DFT results

Task: estimate the DFT-PBE result for Pb2HfRuO6 (space group C2/m).
Answer: average DOS within approximately ±0.2 eV of the Fermi level 0.310 states/eV per atom, electron spin polarization in an energy window around EF -98.32 % and largest local magnetic moment (spin contribution) 1.063 μ_B

Task: estimate the r2SCAN+rVV10 result for rhombohedral Sb2SSeTe (space group R3m) ((0001) biaxial strain, ε∥ = -2.25%, ε⊥ = 0).
Answer: calculated Eg 0.5 eV

Task: estimate the PET-OMAD-S (machine-learned potential) result for monoclinic ordered Hf0.6Ti0.4N (space group C2/m) (-0.75% (100) biaxial strain).
Answer: E(ε) − E(0) 1.852 meV/atom and half-trace of the in-plane stress tensor (compression negative) -3.710 GPa

Q: What does optB88-vdW give for Janus SnSSe (space group P3m1)?
A: The bulk modulus is 34 GPa.